Calculated properties

According to r²SCAN, Ti2Sr2As2OF2 in I4/mmm has a rms displacement along one axis at 298 K (Sr) of 0.090 Å, a rms displacement along one axis at 298 K (Ti) of 0.082 Å, a rms displacement along one axis at 298 K (As) of 0.081 Å, a rms displacement along one axis at 298 K (O) of 0.094 Å and a rms displacement along one axis at 298 K (F) of 0.098 Å.
According to HSE06 with spin–orbit coupling, n-type carriers in SrAl2P4O14 in P-1 has a Seebeck coefficient at 300 K (doping 1e+18 per cm³) of -432 μV/K, a Seebeck coefficient at 300 K (doping 1e+19 per cm³) of -240 μV/K, a Seebeck coefficient at 300 K (doping 1e+20 per cm³) of -84 μV/K and a Seebeck coefficient at 300 K (doping 1e+21 per cm³) of -20 μV/K.
At the r²SCAN level, Y7LaO12 in I212121 shows a rms displacement at 298 K (La, a) of 0.066 Å, a rms displacement at 298 K (La, b) of 0.067 Å, a rms displacement at 298 K (La, c) of 0.065 Å, a rms displacement at 298 K (Y, a) of 0.064 Å, a rms displacement at 298 K (Y, b) of 0.064 Å and a rms displacement at 298 K (Y, c) of 0.064 Å.
According to r2SCAN+U, brownmillerite GaMnSr2O5 has a rms displacement at 298 K (Ga, a) of 0.065 Å, a rms displacement at 298 K (Ga, b) of 0.075 Å, a rms displacement at 298 K (Ga, c) of 0.074 Å, a rms displacement at 298 K (O, a) of 0.089 Å, a rms displacement at 298 K (O, b) of 0.088 Å and a rms displacement at 298 K (O, c) of 0.086 Å.
At the r²SCAN level, CaMgO2 in Pmmn shows a rms displacement along one axis at 298 K (Ca) of 0.066 Å, a rms displacement along one axis at 298 K (Mg) of 0.080 Å and a rms displacement along one axis at 298 K (O) of 0.076 Å.
At the r²SCAN level, Ba8In8O19 in Cm (remark: signs depend on the cell's orientation) shows a piezoelectric strain coefficient (d11) of 1.1 pC/N, a piezoelectric strain coefficient (d12) of -4.0 pC/N, a piezoelectric strain coefficient (d13) of 1.4 pC/N, a piezoelectric strain coefficient (d15) of 1.8 pC/N, a piezoelectric strain coefficient (d24) of -6.2 pC/N and a piezoelectric strain coefficient (d26) of -4.8 pC/N.
At the r2SCAN with spin–orbit coupling level, electrons in Zn4B6O12Te in I-43m shows a highest power factor over relaxation time (300 K) of 2.7 ×10¹⁰ W/(m K² s), a highest power factor over relaxation time (600 K) of 7.3 ×10¹⁰ W/(m K² s) and a highest power factor over relaxation time (900 K) of 13 ×10¹⁰ W/(m K² s).
According to r2SCAN+U, VMgSi2O6 in C2/c (at 300 K) has a lattice thermal conductivity within one 100 nm grain (a) of 5.5 W/(m K), a lattice thermal conductivity within one 100 nm grain (b) of 4.7 W/(m K) and a lattice thermal conductivity within one 100 nm grain (c) of 8.7 W/(m K).
At the r²SCAN level, CdSiAsP in Cc (remark: signs depend on the cell's orientation) shows a piezoelectric strain coefficient (d31) of 0.8 pC/N, a piezoelectric strain coefficient (d32) of -0.7 pC/N, a piezoelectric strain coefficient (d33) of 0.0 pC/N and a piezoelectric strain coefficient (d35) of 0.0 pC/N.
According to r²SCAN, CuAl2Cr3Se8 in R3m has a mean on site force constant (Cu) of 67 N/m, a mean on site force constant (Al) of 133 N/m, a mean on site force constant (Cr) of 171 N/m and a mean on site force constant (Se) of 139 N/m.
At the r²SCAN level, YAl2N3 in Cmc21 shows a rms displacement at 298 K (N, a) of 0.070 Å, a rms displacement at 298 K (N, b) of 0.071 Å and a rms displacement at 298 K (N, c) of 0.069 Å.
According to r2SCAN+U, V2NiO6 in P-1 has a rms displacement at 298 K (O, a) of 0.085 Å, a rms displacement at 298 K (O, b) of 0.084 Å and a rms displacement at 298 K (O, c) of 0.083 Å.
According to HSE, n-type carriers in half-Heusler PtHoSb has a Seebeck coefficient at 900 K (doping 1e+18 per cm³) of -204 μV/K, a Seebeck coefficient at 900 K (doping 1e+19 per cm³) of -500 μV/K, a Seebeck coefficient at 900 K (doping 1e+20 per cm³) of -325 μV/K and a Seebeck coefficient at 900 K (doping 1e+21 per cm³) of -152 μV/K.
At the r2SCAN with spin–orbit coupling level, n-type carriers in HfSc2MgS6 in R3 shows a highest power factor over relaxation time (300 K) of 23 ×10¹⁰ W/(m K² s), a highest power factor over relaxation time (600 K) of 42 ×10¹⁰ W/(m K² s) and a highest power factor over relaxation time (900 K) of 50 ×10¹⁰ W/(m K² s).
According to r²SCAN, ZnAlON in Pmc21 has a band gap's slope at 300 K (by vibrations at a fixed lattice) of -0.43 meV/K, a band gap's zero point shift (by vibrations at a fixed lattice) of -287 meV and a band gap's shift at 300 K (by vibrations at a fixed lattice) of -357 meV.
According to r2SCAN with spin–orbit coupling, n-type carriers in ZnBaAsF in P4/nmm (remark: The undoped crystal's own electrons and holes change the coefficient by 10 μV/K or more up to 10¹⁸ per cm³ at 600 K and up to 10¹⁹ at 900 K, and the second set's often at heavier doping and lower temperature too. Those values hang on the gap, and on giving electrons and holes the same relaxation time. r2SCAN usually makes a gap too narrow. HSE06 gives these bands a gap of 0.91 eV) has a highest power factor over relaxation time (300 K) of 4.8 ×10¹⁰ W/(m K² s), a highest power factor over relaxation time (600 K) of 11 ×10¹⁰ W/(m K² s) and a highest power factor over relaxation time (900 K) of 16 ×10¹⁰ W/(m K² s).